First-principles data

| crystal | space group | system | theory | remark | result |
|---|---|---|---|---|---|
| Pb₇Sn₂ | P3̄1m, trigonal | - | LDA | doubtful: it includes the strain energy of another functional's geometry | formation enthalpy 0.01 eV/atom |
| Ge₃C₂ | I4̄m2, tetragonal | at 6 GPa | rev-vdW-DF2 | - | density of states within about 0.2 eV of the Fermi energy 0.312 states/eV per atom |
| Ca₂Pd₃AgSn₄ | P4̄m2, tetragonal | - | MACE-MPA-0 (machine-learned potential) | - | elastic constant C44 7.92 GPa; ν_H 0.424; longitudinal sound speed in the polycrystalline material 3.383 km s⁻¹; polycrystalline shear wave velocity 1.228 km s⁻¹; Debye temperature (elastic) 145.1 K |
| 9R perovskite barium metasilicate | - | under biaxial strain of +0.75% in the (0001) plane | SCAN | - | direction-averaged hole mass m_h (harmonic mean) 1.871 m_e |
| CoPt₆Cu₅ | Immm, orthorhombic | - | PET-OMat-S (machine-learned potential) | - | formation enthalpy -0.12 eV/atom |
| LiO (dilithium peroxide) | Cmce, orthorhombic | - | PBEsol | - | direction-averaged hole mass m_h (harmonic mean) 1.878 m_e |
| Hf₂TiSiO₈ | Cmm2, orthorhombic | under biaxial strain of -3% in the (001) plane | PBEsol | - | lowest Γ-point phonon frequency excluding acoustic modes (imaginary reported as negative) -94.26 cm⁻¹; relative permittivity ε_r (electronic contribution, averaged over directions) 5.278; polarization-averaged long-wavelength refractive index 2.297 |
| ZrCoSi | Pnma, orthorhombic | under biaxial strain of -1.2% in the (010) plane | r²SCAN | - | lattice parameter along the a axis 6.377 Å; b-axis lattice constant 3.881 Å; c lattice constant 6.991 Å; mass density 6.843 g/cm3; average nearest-neighbour interatomic distance 2.444 Å; shortest bond length from Si to its first coordination sphere 2.309 Å |
| Sr₂In₂Se₅ | Ima2, orthorhombic | - | HSE06 | - | calculated band gap E_g 0.83 eV |
| Ca2BiTaO6 | C2/m | - | MACE-MPA-0+D3(BJ) (machine-learned potential) | - | lowest Γ-point phonon frequency excluding acoustic modes (imaginary reported as negative) -56.61 cm⁻¹ |
| ZrSiS (zirconium silicon sulfide) | P4/nmm, tetragonal | under biaxial strain of -1% in the (110) plane | PBEsol | - | lowest Γ-point phonon frequency excluding acoustic modes (imaginary reported as negative) 132.2 cm⁻¹ |
| B1 yttrium(III) nitride | - | -1% axial strain in the [001] direction | LDA | - | energy relative to the unstrained structure 1.508 meV/atom; σ (uniaxial, tension positive) -3.562 GPa |
| VCo₄Si₅ | P3m1, trigonal | - | HSE12s+SOC | - | calculated band gap E_g 0.00 eV |
| Hg₃BiI₃ | Pm, monoclinic | -4.5% axial strain in the [010] direction | r²SCAN | - | avg. transverse strain ε_T 1.955 % |
| PtPdSi₂ | P2₁/m, monoclinic | - | PBEsol | - | lowest Γ-point phonon frequency excluding acoustic modes (imaginary reported as negative) 65.73 cm⁻¹ |
| ZnTiF6 | P-31c | - | OFR2 | - | calculated band gap E_g 4.17 eV |
| B₅PBi₂Sb₂ | I4̄m2, tetragonal | - | PBEsol | - | mean atomic volume 17.4 Å³ per atom |
| Ti₅CuAl₄ | P4/mmm, tetragonal | - | PBEsol | - | formation enthalpy -0.35 eV/atom |
| MgZn₃S₃Se | Cm, monoclinic | - | r²SCAN | - | G_H 28.86 GPa; Young's modulus (Voigt–Reuss–Hill average) 76.06 GPa; ν_H 0.318; longitudinal sound speed in the polycrystalline material 5.261 km s⁻¹; polycrystalline shear wave velocity 2.719 km s⁻¹ |
| VAlF₅ | Immm, orthorhombic | - | MACE-MPA-0 (machine-learned potential) | - | mean atomic volume 12.5 Å³ per atom |
| Mn4CoPtNi4 | P4/m | +2% biaxial strain in the (001) plane | CHGNet 0.3.0 (machine-learned potential) | not the ground state | mean atomic volume 12.4 Å³ per atom |
| RbLiZnTe₂ | I4̄m2, tetragonal | - | PBEsol | - | mean atomic volume 28.7 Å³ per atom |
| AgAu4PdSn2 | Pm | Pm order with 56% unlike pairs | r²SCAN | - | mass density 13.81 g/cm3; average nearest-neighbour interatomic distance 2.827 Å; lattice parameter along the a axis 6.719 Å; b-axis lattice constant 6.604 Å; c lattice constant 10.52 Å; cell angle beta (conventional cell) 106.8 degrees |
| Na₂LaSbTe₃S | Pm, monoclinic | - | AM05 | - | direction-averaged hole mass m_h (harmonic mean) 0.504 m_e |